First-principles data

crystal & symmetry & method & result \\
\hline
Sn4S3O3 & Cm, no. 8 & r2SCAN+rVV10 & mean distance from O to its 3 nearest neighbours 2.139 Å; mean distance from S to its 3 nearest neighbours 2.529 Å \\
Al8C2S7O & Cm & hybrid DFT (HSE06) & mean distance from O to its 3 nearest neighbours 1.893 Å; mean distance from S to its 3 nearest neighbours 2.284 Å \\
AlWO4 & P2_1/c, no. 14 & DFT (PBEsol) & mean distance from O to its 3 nearest neighbours 1.942 Å \\
Sn4S5O & Cm & r2SCAN+rVV10 & mean distance from O to its 3 nearest neighbours 2.127 Å; mean distance from S to its 3 nearest neighbours 2.617 Å \\
AlGaZnSO3 & P1, no. 1 & hybrid DFT (HSE06) & mean distance from O to its 3 nearest neighbours 1.878 Å \\
As2OSe2 & C2/m, no. 12 & r2SCAN+D3(BJ) & mean distance from O to its 3 nearest neighbours 2.088 Å \\